DFT results

HSE06@PBE gives Mg5Cd3S8 (space group P222) (+1% uniaxial strain along [100], other dimensions held) a calculated E_g^dir of 3.364 eV.

DFT (r2SCAN) predicts that Pb2ZrTiO6 (space group P4mm) has a calculated E_g^dir of 2.792 eV.

PBE0@PBE gives Li2NbBiO6 (space group R-3) a calculated E_g^dir of 3.832 eV.

WC predicts that Zn2SO (space group Cm) ([001]–[100] shear strain: +4.5%) has a calculated E_g^dir of 1.181 eV.

HSEsol predicts that Sn2WSiO8 (space group R3m) has a calculated E_g^dir of 3.409 eV.

optB88-vdW predicts that ordered Ba0.5Ca0.5ZrO3 (space group P4/mmm) has a calculated E_g^dir of 3.589 eV.

GLLB-SC predicts that barium zinc fluoride (BaZnF4) (space group Cmc21) (uniaxial strain ε = +1% along [100]) has a calculated E_g^dir of 8.301 eV.

In the lab, unstrained BaTiO3 (P4mm) shows a smallest direct gap of 3.05 eV (298 K, optical absorption). GW (G0W0@PBEsol) gives rhombohedral barium titanium oxide (uniaxial strain ε = -4.5% along [0001]) a calculated E_g^dir of 3.538 eV.

RPBE gives lithium metaaluminate (LiAlO2) (space group P63/mmc) a calculated E_g^dir of 4.121 eV.

PBE+D3(BJ) predicts that ordered Si0.25Ge0.75O2 (space group Immm) (biaxial ε_∥ = -3%, (001) plane) has a calculated E_g^dir of 2.558 eV.

WC gives Al3AsSb2 (space group P3m1) a calculated E_g^dir of 0.377 eV.

PBE0@PBE predicts that ordered Ge0.5Si0.5O2 (space group I-4) (biaxial ε_∥ = -2.4%, (110) plane) has a calculated E_g^dir of 7.738 eV.